First-principles data

formula; symmetry; expt.; theory; shear modulus G [GPa]; Young's modulus (Y) [GPa]
Zr3NiO; Cmcm; -; r²SCAN; 76; 196
CsK2Au3Sb2; R-3m; -; r²SCAN+rVV10; 13; 32
LaAuSn2; P4/nmm; -; r²SCAN; 28; 72
AuInSe2; I-42m; -; r²SCAN; 9; 23
GaIr2O6; P42/mnm; -; r²SCAN; 111; 292
Y3NiAlS7; P63; -; r²SCAN; 38; 97
α-RbN3; I4/mcm; -; r²SCAN; 10.4; 27
wolframite InTaO4; P2/c; -; r²SCAN; 76; 202
LaAl4; I4/mmm; -; r²SCAN; 29; 77
LaNiN; P42/mmc; -; r²SCAN; 47; 126
Mn2Co3Si; P-3m1; -; r²SCAN; 129; 326
LaPd5; P6/mmm; -; r²SCAN; 47; 126
CoSn3; I41/acd; CoSn3 (phase not stated): Young's modulus 98.5 GPa; r²SCAN; 47; 109
rock-salt YSb; Fm-3m; -; r²SCAN; 40.4; 100
L12 TiRh3; -; -; r²SCAN; 140; 354
MnCO3; P2/c; -; r²SCAN+U; 35; 94
YZrGa; I4/mmm; -; r²SCAN; 42; 106
spinel MgAl2S4; -; -; r²SCAN; 40; 103
CePd2Ga3; P6/mmm; -; r²SCAN+rVV10; 59; 151
CoV3O8; Iba2; -; r²SCAN+U; 48; 126
Cd3TeS2; Cc; -; r²SCAN+rVV10; 15; 42
HfZrC; Imma; -; r²SCAN; 76; 194
Ba2VSi2O8; P4bm; -; r²SCAN; 44; 114
Bi2O2(SO3); P1; -; r²SCAN+rVV10; 36; 89